We ran r2SCAN+rVV10 on a freestanding (011)-oriented Hf0.5Zr0.5O2 thin film 8 cation layers thick, cut from the ferroelectric orthorhombic Pca2_1 phase (3 H2O adsorbed per side and 1 H⁺ moved to the negative side from the positive side for every 37 Å², alternately stacked Hf and Zr planes, polar direction parallel to c) (remark: not checked against measurements; the bare film is only metastable; some molecules are loosely bound and turn easily; sensitive to the arrangement of H) and found that its change in ionization potential relative to the bare film (from the bulk VBM, averaged over both surfaces) is 0.12 eV.